Simulation summary

optB88-vdW gives monoclinic K2CoF2Br2 (space group C2/m) (remark: doubtful: the run may have ended in a false, metastable or unconverged electronic or spin state) a maximum local spin moment of 2.542 μB.
hybrid DFT (HSE06) predicts that orthorhombic MgVO3 (space group Cmcm) has a maximum local spin moment of 0.784 μB.
v2-sregTM gives NbVF6 (space group I4/mmm) (+3% biaxial strain in the (001) plane) a maximum local spin moment of 2.414 μB.
optB86b-vdW+U gives MgCdVO4 (space group Cm) a maximum local spin moment of 1.036 μB.